Calculated properties

## Al0.67Sc0.33N:As (wurtzite, 4.17% of anion sites substituted), zero stress, one Al32Sc16N46As2 special quasirandom structure (SQS)
DFT-PBEsol results
longitudinal sound speed along c at open circuit: 8.60 km/s

## H loss from SiHBr3⁺ to give SiBr3⁺ in the gas phase
ωB97M-V//ωB97X-D3(BJ) results
remark: not checked against measurements
dissociation energy at 0 K: 0.98 eV

## product adduct in the gas-phase ligand-exchange reaction of AlF3 with Al(C2H5)3 to give Al(C2H5)F2 and Al(C2H5)2F, singlet state
ωB97X-D3(BJ) results
Al-F distance (bond that the reaction forms): 1.86 Å
Al-F Mayer bond order (bond that the reaction forms): 0.53

## wurtzite AlN with Hf on 6.25% of the cation sites and compensating vacancies on 2.08% of the cation sites, (0001) film at 0% biaxial strain, one quasi-random Al44Hf3N48 cell, single domain
r2SCAN+rVV10 results
remark: not checked against measurements
piezoelectric constant e33: 1.71 C/m²
piezoelectric constant e31: -0.57 C/m²
piezoelectric constant e15: -0.32 C/m²
piezoelectric constant e31,f of a clamped film: -1.15 C/m²

## N_O in amorphous In-Ga-Zn-O (In:Ga:Zn = 1:3:2), O site originally coordinated by Ga (1.82 Å) and three Zn (1.99, 2.00 and 2.02 Å)
HISS results
remark: a learned potential made the glass; not checked against measurements, and a related check on crystals missed; a single hole may be bound too weakly; one site in one model
transition level below conduction band (+1/0): 1.42 eV
transition level below conduction band (0/-1): 1.82 eV
transition level above valence band (+1/0): 2.28 eV
transition level above valence band (0/-1): 1.88 eV

## HfO2 in the orthorhombic Pbcn structure with 6.25% Ce substitution on the cation sublattice, epitaxial constraint: polar phase (111), biaxial strain +1%, orientation of lowest energy for this phase, 1 SQS, Hf30Ce2O64
DFT (r2SCAN) results
remark: not checked against measurements
energy relative to the polar Pca21 film: 34.9 meV per formula unit

## clean Rh(111) surface, Al atom (bonded to 3 C, and to 3 Rh of the surface) of intact adsorbed AlMe3, adsorbate coverage of 1.01 per nm²
r2SCAN ΔSCF on r2SCAN+rVV10 geometries results
remark: not checked against measurements
core-level Al 2p3/2 binding-energy shift (relative to Al bonded to 3 C in gaseous AlMe3, after adding the adsorbate-free surface's work function): -1.45 eV
initial-state part of the Al 2p3/2 shift (relative to Al bonded to 3 C in gaseous AlMe3, after adding the adsorbate-free surface's work function): 1.58 eV
final-state (screening) part of the Al 2p3/2 shift (relative to Al bonded to 3 C in gaseous AlMe3, after adding the adsorbate-free surface's work function): -3.03 eV

## NCH2CH2N(a) → NCH2CHN(a) + H(a) on NiAl(110)-Al/Ni
harmonic transition-state theory on rev-vdW-DF2 results
remark: this method missed its lab check on barriers
log10 of the forward rate constant in s⁻¹ (200 °C): 4.9
log10 of the forward rate constant in s⁻¹ (300 °C): 6.3
log10 of the forward rate constant in s⁻¹ (400 °C): 7.3
log10 of the backward rate constant in s⁻¹ (300 °C, per site at unit coverages): 7.9

## AlCl3 on the unhydroxylated, clean rutile SnO2(110) slab, non-dissociative adsorption, θ = 0.78 nm⁻²
r2SCAN+rVV10 results
remark: partly dissociated, with a bond stretched by over 18%
deformation energy of the surface: 2.13 eV
deformation energy of the adsorbate: 3.64 eV
interaction energy of the deformed adsorbate and surface: -9.24 eV
nonlocal dispersion term of the adsorption energy: -0.51 eV
zero-point energy change on adsorption: 0.04 eV
highest harmonic wavenumber of the adsorbate: 605 cm-1

## T1-pentamolybdenum trisilicide, (101) single crystal, in-plane transport perpendicular to [11-1], fully diffuse surface scattering (p = 0)
r2SCAN + a Boltzmann size-effect model results
remark: not checked against measurements; its bulk resistivity comes from a calculation that missed its lab check
square-wire resistivity at 295 K (5 nm wide): 65.0 μΩ cm
square-wire resistivity at 295 K (10 nm wide): 52.3 μΩ cm
square-wire resistivity at 295 K (20 nm wide): 46.1 μΩ cm

## rutile TiO2 with 1 Al for Ti and 1 F for O in 8 formula units, lowest arrangement found, (110) film at -2% biaxial strain, space group Cm, the ideal rutile cell's axes a ≤ b, single domain at 0 K and fixed strain
DFT (LDA) results
remark: the same calculation in r2SCAN+rVV10 missed its lab check; the cell is polar, so this may be a frozen ferroelectric's response; r2SCAN+rVV10 missed a lab check of how strain shifts anatase's soft mode; undoped rutile TiO2 comes out much too soft
polarization induced by 1 MV/cm (normal to the film, in the softer sense): 8.85 μC/cm²
energy density stored at 1 MV/cm (normal to the film, in the softer sense): 4.75 J/cm³

## β-Si3N4 (P63/m), Mg on Si's site, with the pure elements as reservoirs
rev-vdW-DF2 with HSE06 band edges results
remark: not checked against measurements
formation energy with Fermi level in mid gap: 1.63 eV
most stable charge with Fermi level in mid gap: -2 e